Computed values

We ran HSE on an Y atom occupying a Ge lattice site in alpha-quartz germanium(IV) oxide (space group P3121) (charge +2, spin 3/2, about C1 symmetry) (remark: a lower, rearranged state exists; a state with opposed spins is lower; the ground state is unsure) and found that its net spin on all the Ge atoms is -0.03 electrons, its net spin on all the O atoms is 3.04 electrons and its net spin on all the Y atoms is -0.01 electrons.